{"compound": "Al8SbAs7", "space_group": "F-43m", "system": "interstitial N, an ordered alloy, in the growth that favours it most, with chemical potentials relative to the elements of -2.71 eV for N", "method": "r2SCAN with HSE06 band edges", "remark": "a lower state may be missing; not checked against measurements", "formation energy with Fermi level at valence band top (charge +1) [eV]": 3.73, "formation energy with Fermi level at valence band top (charge 0) [eV]": 4.00, "formation energy with Fermi level at valence band top (charge -1) [eV]": 5.19, "formation energy with Fermi level at valence band top (charge -2) [eV]": 6.49, "formation energy with Fermi level at valence band top (charge -3) [eV]": 7.53, "formation energy with Fermi level in mid gap [eV]": 4.00}
{"compound": "zinc-blende GeSi", "system": "copper replacing germanium (CuGe), atoms exchanged with reservoirs of the pure elements", "method": "DFT-HSE06", "remark": "not checked against measurements", "formation energy with Fermi level at valence band top (charge 0) [eV]": 2.54}
{"compound": "Si2CN4", "space_group": "Aea2", "system": "Co on C's site, with chemical potentials relative to the elements of 0 eV for Co and 0 eV for C", "method": "r2SCAN with HSE06 band edges", "remark": "the host itself is unstable; the chemical potentials are unsure; not converged with the cell's size; not checked against measurements", "formation energy with Fermi level at valence band top (charge +1) [eV]": 3.26, "formation energy with Fermi level at valence band top (charge 0) [eV]": 4.39, "formation energy with Fermi level at valence band top (charge -1) [eV]": 7.52, "formation energy with Fermi level at valence band top (charge -2) [eV]": 10.99, "formation energy with Fermi level in mid gap [eV]": 4.39}
{"compound": "AlSb", "system": "manganese in an interstitial position (Mn_i), atoms exchanged with reservoirs of the pure elements", "method": "DFT-HSE06", "remark": "a lower state may be missing; the guest may have taken a host atom's site; a hybrid suits this metal reservoir poorly; not checked against measurements", "formation energy with Fermi level at valence band top (charge -1) [eV]": 2.96}
{"compound": "Aurivillius-phase SrBi2Ta2O9", "space_group": "Cmc2_1", "system": "phosphorus replacing oxygen (PO), 8b site, 1 Ta neighbours, mean distance 1.89 Å, μ_i = μ_i(elemental phase)", "method": "DFT-HSE06", "remark": "not checked against measurements", "formation energy with Fermi level at valence band top (charge -1) [eV]": 7.94}
{"compound": "Zn4SeS3", "space_group": "P-43m", "system": "N on S's site, an ordered alloy, in the growth that favours it most, with chemical potentials relative to the elements of -1.03 eV for N and -1.97 eV for S", "method": "r2SCAN with HSE06 band edges", "remark": "not checked against measurements", "formation energy with Fermi level at valence band top (charge +2) [eV]": 3.25, "formation energy with Fermi level at valence band top (charge +1) [eV]": 3.12, "formation energy with Fermi level at valence band top (charge -1) [eV]": 3.16, "formation energy with Fermi level in mid gap [eV]": 1.64}
{"compound": "Mg3CdTe4", "space_group": "P-43m", "system": "silicon replacing magnesium (SiMg), ordered alloy, under the most favorable growth conditions for the defect, Δμ_Si = 0 eV and Δμ_Mg = -1.9 eV relative to the elemental phases", "method": "r2SCAN+rVV10 with HSE06 band edges", "remark": "not checked against measurements", "formation energy with Fermi level at valence band top (charge +2) [eV]": -0.92, "formation energy with Fermi level at valence band top (charge +1) [eV]": 0.29, "formation energy with Fermi level at valence band top (charge 0) [eV]": 1.83, "formation energy with Fermi level at valence band top (charge -1) [eV]": 4.55, "formation energy with Fermi level at valence band top (charge -2) [eV]": 7.41, "formation energy with Fermi level in mid gap [eV]": 1.66}
{"compound": "MgZn7Se8", "space_group": "F-43m", "system": "As on Mg's site, an ordered alloy, in the growth that favours it most, with chemical potentials relative to the elements of 0 eV for As and -2.71 eV for Mg", "method": "r2SCAN with HSE06 band edges", "remark": "the defect may not keep this charge in a larger cell; an unsure finite-size correction; not checked against measurements", "formation energy with Fermi level at valence band top (charge +3) [eV]": 0.08}
{"compound": "zinc-blende CdS", "system": "palladium replacing cadmium (PdCd), best-case growth conditions for incorporation, μ_Pd = -0.14 eV and μ_Cd = -0.82 eV with the elemental standard states as zero", "method": "r2SCAN with HSE06 band edges", "remark": "not checked against measurements", "formation energy with Fermi level at valence band top (charge +2) [eV]": 1.34, "formation energy with Fermi level at valence band top (charge +1) [eV]": 1.11, "formation energy with Fermi level at valence band top (charge 0) [eV]": 1.82, "formation energy with Fermi level at valence band top (charge -1) [eV]": 3.52, "formation energy with Fermi level at valence band top (charge -2) [eV]": 6.22, "formation energy with Fermi level in mid gap [eV]": 1.82}
{"compound": "Dy2O3", "space_group": "Ia-3", "system": "phosphorus replacing dysprosium (PDy), at the 8a site, 6-fold coordinated by oxygen (mean distance 2.28 Å), phosphorus and dysprosium chemical potentials of 0 and 0 eV with respect to their elemental values", "method": "r2SCAN with HSE06 band edges", "remark": "the guest's 4f shell is frozen; not checked against measurements", "formation energy with Fermi level at valence band top (charge +2) [eV]": 0.38}
{"compound": "YAl3N4", "space_group": "Cm", "system": "platinum replacing yttrium (PtY), ordered alloy, under the most favorable growth conditions for the defect, Δμ_Pt = -0.45 eV and Δμ_Y = -2.89 eV relative to the elemental phases", "method": "r2SCAN with HSE06 band edges", "remark": "the host itself is unstable; the chemical potentials are unsure; an unsure finite-size correction; not checked against measurements", "formation energy with Fermi level at valence band top (charge +3) [eV]": 0.58, "formation energy with Fermi level at valence band top (charge -3) [eV]": 11.89}
{"compound": "LiNbO3-type LiTaO3", "system": "nickel replacing lithium (NiLi), atoms exchanged with reservoirs of the pure elements", "method": "DFT-HSE06", "remark": "a hybrid suits this metal reservoir poorly; not checked against measurements", "formation energy with Fermi level at valence band top (charge -1) [eV]": 8.57}
{"compound": "argutite (GeO2)", "system": "potassium replacing germanium (KGe), best-case growth conditions for incorporation, μ_K = -3.05 eV and μ_Ge = -3.25 eV with the elemental standard states as zero", "method": "r2SCAN with HSE06 band edges + a polaron self-interaction correction", "remark": "not converged with the cell's size; not checked against measurements", "formation energy with Fermi level at valence band top (charge -2) [eV]": 13.33, "formation energy with Fermi level in mid gap [eV]": 9.58}
{"compound": "2H-MoSe2", "space_group": "P63/mmc", "system": "K on Mo's site, in the growth that favours it most, with chemical potentials relative to the elements of -2.33 eV for K and -2.17 eV for Mo", "method": "r2SCAN+rVV10 with HSE06 band edges", "remark": "not converged with the cell's size; not checked against measurements", "formation energy with Fermi level at valence band top (charge +1) [eV]": 6.45}
{"compound": "alpha-As2Se3", "system": "platinum in an interstitial position (Pt_i), optimal growth conditions for doping, Pt at -1.24 eV on a chemical-potential scale where the pure element is 0", "method": "r2SCAN+rVV10 with HSE06 band edges", "remark": "a lower state may be missing; not checked against measurements", "formation energy with Fermi level at valence band top (charge +2) [eV]": 0.16, "formation energy with Fermi level at valence band top (charge +1) [eV]": 1.14, "formation energy with Fermi level at valence band top (charge 0) [eV]": 1.74, "formation energy with Fermi level at valence band top (charge -1) [eV]": 3.42, "formation energy with Fermi level at valence band top (charge -2) [eV]": 4.98, "formation energy with Fermi level at valence band top (charge -4) [eV]": 9.45}
{"compound": "Ga7AlAs8", "space_group": "F-43m", "system": "niobium replacing gallium (NbGa), ordered alloy, substitution at a 4a site surrounded by 4 arsenic atoms on average 2.46 Å away, grown to best favour this substitution, with niobium and gallium chemical potentials of -1.35 and -0.67 eV referenced to the pure elements", "method": "r2SCAN with HSE06 band edges", "remark": "the defect may not keep this charge in a larger cell; not checked against measurements", "formation energy with Fermi level at valence band top (charge -1) [eV]": 4.22}
{"compound": "BiSbTe3", "space_group": "P2/m", "system": "platinum replacing bismuth (PtBi), ordered alloy, under the most favorable growth conditions for the defect, Δμ_Pt = -1.14 eV and Δμ_Bi = -0.57 eV relative to the elemental phases", "method": "r2SCAN+rVV10 with HSE06 band edges", "remark": "an unsure finite-size correction; not checked against measurements", "formation energy with Fermi level at valence band top (charge +1) [eV]": 1.04, "formation energy with Fermi level at valence band top (charge 0) [eV]": 1.40, "formation energy with Fermi level at valence band top (charge -1) [eV]": 1.84, "formation energy with Fermi level in mid gap [eV]": 1.34}
{"compound": "GaAl7N8", "space_group": "Cm", "system": "Er on Al's site, an ordered alloy, on the 2a site with 4 N neighbours at a mean 1.90 Å, with chemical potentials relative to the elements of 0 eV for Er and 0 eV for Al", "method": "r2SCAN with HSE06 band edges + a polaron self-interaction correction", "remark": "not converged with the cell's size; the guest's 4f shell is frozen; not checked against measurements", "formation energy with Fermi level at valence band top (charge +1) [eV]": 0.85}
{"compound": "β-YF3", "system": "argon in an interstitial position (Ar_i), optimal growth conditions for doping, Ar at 0 eV on a chemical-potential scale where the pure element is 0", "method": "r2SCAN with HSE06 band edges", "remark": "a lower state may be missing; not checked against measurements", "formation energy with Fermi level at valence band top (charge 0) [eV]": 5.16, "formation energy with Fermi level at valence band top (charge -1) [eV]": 14.24, "formation energy with Fermi level at valence band top (charge -2) [eV]": 23.18, "formation energy with Fermi level at valence band top (charge -3) [eV]": 33.04, "formation energy with Fermi level at valence band top (charge -4) [eV]": 42.45, "formation energy with Fermi level in mid gap [eV]": 5.16}
{"compound": "In3AlAs4", "space_group": "P-43m", "system": "erbium replacing aluminum (ErAl), ordered alloy, under the most favorable growth conditions for the defect, Δμ_Er = -2.84 eV and Δμ_Al = -0.49 eV relative to the elemental phases", "method": "r2SCAN+rVV10 with HSE06 band edges", "remark": "the guest's 4f shell is frozen; not checked against measurements", "formation energy with Fermi level at valence band top (charge 0) [eV]": 1.58, "formation energy with Fermi level in mid gap [eV]": 1.58}
{"compound": "alpha-Bi2Te3", "system": "magnesium replacing bismuth (MgBi), best-case growth conditions for incorporation, μ_Mg = -1.96 eV and μ_Bi = -0.54 eV with the elemental standard states as zero", "method": "r2SCAN+rVV10 with HSE06 band edges + a hydrogenic model with r2SCAN's band mass", "remark": "not checked against measurements", "formation energy with Fermi level at valence band top (charge 0) [eV]": 0.66}
{"compound": "GaAlSb2", "space_group": "P-4m2", "system": "copper replacing gallium (CuGa), ordered alloy, under the most favorable growth conditions for the defect, Δμ_Cu = -0.11 eV and Δμ_Ga = -0.41 eV relative to the elemental phases", "method": "r2SCAN+rVV10 with HSE06 band edges", "remark": "not checked against measurements", "formation energy with Fermi level at valence band top (charge -1) [eV]": 1.90, "formation energy with Fermi level at valence band top (charge -2) [eV]": 2.30, "formation energy with Fermi level in mid gap [eV]": 1.20}
{"compound": "rhombohedral Bi2Se3", "space_group": "R-3m", "system": "Pb on Bi's site, in the growth that favours it most, with chemical potentials relative to the elements of -1.33 eV for Pb and -1.09 eV for Bi", "method": "r2SCAN+rVV10 with HSE06 band edges + a hydrogenic model with r2SCAN's band mass", "remark": "not checked against measurements", "formation energy with Fermi level at valence band top (charge 0) [eV]": 0.61}
{"compound": "InAlP2", "space_group": "P-4m2", "system": "platinum in an interstitial position (Pt_i), optimal growth conditions for doping, Pt at -1.34 eV on a chemical-potential scale where the pure element is 0", "method": "r2SCAN with HSE06 band edges", "remark": "a lower state may be missing; not checked against measurements", "formation energy with Fermi level at valence band top (charge +2) [eV]": 2.02, "formation energy with Fermi level at valence band top (charge +1) [eV]": 2.06, "formation energy with Fermi level at valence band top (charge 0) [eV]": 2.61, "formation energy with Fermi level at valence band top (charge -1) [eV]": 5.03, "formation energy with Fermi level at valence band top (charge -2) [eV]": 7.28, "formation energy with Fermi level in mid gap [eV]": 2.61}
{"compound": "MgZnO2", "space_group": "Pmc2_1", "system": "manganese replacing magnesium (MnMg), ordered alloy, under the most favorable growth conditions for the defect, Δμ_Mn = -0.68 eV and Δμ_Mg = -2.66 eV relative to the elemental phases", "method": "r2SCAN with HSE06 band edges", "remark": "the host itself is unstable; the chemical potentials are unsure; an unsure finite-size correction; not checked against measurements", "formation energy with Fermi level at valence band top (charge +3) [eV]": -3.37}
{"compound": "inverse spinel Zn2SnO4", "space_group": "P4_122", "system": "barium replacing zinc (BaZn), 4c site, 4 O neighbors, mean distance 1.99 Å, chemical potentials giving the lowest formation energy: Δμ(Ba) = -5.59 eV, Δμ(Zn) = -2.18 eV (elemental references)", "method": "r2SCAN with HSE06 band edges + a polaron self-interaction correction", "remark": "not converged with the cell's size; not checked against measurements", "formation energy with Fermi level at valence band top (charge +1) [eV]": 1.42}
{"compound": "rhombohedral BaTiO3", "space_group": "R3m", "system": "interstitial Mg, in the growth that favours it most, with chemical potentials relative to the elements of -0.54 eV for Mg", "method": "r2SCAN with HSE06 band edges", "remark": "a lower state may be missing; not checked against measurements", "formation energy with Fermi level at valence band top (charge +2) [eV]": -3.43, "formation energy with Fermi level in mid gap [eV]": 0.53}
{"compound": "Al4Sb3As", "space_group": "P-43m", "system": "hydrogen replacing arsenic (HAs), ordered alloy, under the most favorable growth conditions for the defect, Δμ_H = -0.71 eV and Δμ_As = -1.22 eV relative to the elemental phases", "method": "r2SCAN+rVV10 with HSE06 band edges", "remark": "not checked against measurements", "formation energy with Fermi level at valence band top (charge +2) [eV]": 2.29, "formation energy with Fermi level at valence band top (charge +1) [eV]": 3.02, "formation energy with Fermi level at valence band top (charge 0) [eV]": 3.29, "formation energy with Fermi level at valence band top (charge -1) [eV]": 4.37, "formation energy with Fermi level at valence band top (charge -2) [eV]": 5.55, "formation energy with Fermi level in mid gap [eV]": 3.29}
{"compound": "InSb", "system": "nickel in an interstitial position (Ni_i), optimal growth conditions for doping, Ni at -0.32 eV on a chemical-potential scale where the pure element is 0", "method": "r2SCAN+rVV10 with HSE06 band edges", "remark": "an unsure finite-size correction; a lower state may be missing; the defect may not keep this charge in a larger cell; not checked against measurements", "formation energy with Fermi level at valence band top (charge +2) [eV]": 1.98}
{"compound": "InAl7N8", "space_group": "Cm", "system": "vanadium replacing indium, ordered alloy phase, chemical potential of vanadium set to -2.51 eV and of indium to 0 eV, measured from their elemental values", "method": "r2SCAN with HSE06 band edges", "remark": "not checked against measurements", "formation energy with Fermi level at valence band top (charge +2) [eV]": -3.54, "formation energy with Fermi level at valence band top (charge +1) [eV]": -1.80, "formation energy with Fermi level at valence band top (charge 0) [eV]": 0.80, "formation energy with Fermi level at valence band top (charge -1) [eV]": 5.60, "formation energy with Fermi level in mid gap [eV]": 0.47}
{"compound": "Ge4Se3S", "space_group": "P-1", "system": "silicon replacing sulfur (SiS), ordered alloy, under the most favorable growth conditions for the defect, Δμ_Si = -1.06 eV and Δμ_S = -0.6 eV relative to the elemental phases", "method": "r2SCAN+rVV10 with HSE06 band edges", "remark": "the defect may not keep this charge in a larger cell; not checked against measurements", "formation energy with Fermi level at valence band top (charge +3) [eV]": 3.14}
{"compound": "InAl3As4", "space_group": "P-43m", "system": "Be on Al's site, an ordered alloy, in the growth that favours it most, with chemical potentials relative to the elements of -0.1 eV for Be and -0.94 eV for Al", "method": "r2SCAN with HSE06 band edges + a hydrogenic model with r2SCAN's band mass", "remark": "not checked against measurements", "formation energy with Fermi level at valence band top (charge 0) [eV]": 0.98}